First-principles data

triclinic C18H10BrFNNiS10 (P1, #1) / r2SCAN+rVV10 / hole mass mh at 5 degrees from [01−1] 7.2 m0
monoclinic strontium indium bismuth phosphide Sr2InBiP (P21/m, #11) / r2SCAN+rVV10 / interband contribution to ε2 at 3 eV 12 / interband contribution to ε2 at 5 eV 7.1
tetragonal strontium protactinium oxide SrPa4O10 (I4/mmm, #139) / r²SCAN / Vzz at the Sr nucleus -6.24 ×10²¹ V/m² / asymmetry parameter of the electric field gradient at Sr 0.00 / Sr quadrupolar coupling magnitude 46.0 MHz / highest nuclear quadrupole resonance frequency of strontium 7.67 MHz
rhombohedral RbTe3O6F (R-3, #148) / r²SCAN / per-atom electron population of the occupied O(2p) states 5.0 / barycentre of the filled part of the O 2p band referenced to the valence band edge Ev -2.80 eV / per-atom electron population of the occupied F(2p) states 5.7 / barycentre of the filled part of the F 2p band referenced to the valence band edge Ev -3.56 eV